Computed values

Formula  System  Functional  Remark  Result
bilayer of BiTeBr (Te-Bi-Br from the bottom) on BiTeBr (Br-Bi-Te from the bottom) with its upper layer shifted 7/12 of the cell's long diagonal from AcB BaC stacking  sites lettered from the bottom, anions in capitals, AcB CbA is at 1/3  r2SCAN+rVV10  not checked against measurements  energy relative to AcB CbA stacking 3.45 meV per unit cell; interlayer spacing between the facing atomic planes 3.345 Å
a bilayer of BiTeI (Te-Bi-I from the bottom) on BiTeI (I-Bi-Te from the bottom) midway between AcB CbA and AcB AcB stacking  sites lettered from the bottom, anions in capitals  HSE06-D3(BJ) on r2SCAN+rVV10 geometries  not checked against measurements; sensitive to the layer spacing, which this method didn't relax  energy relative to AcB CbA stacking 19.37 meV per unit cell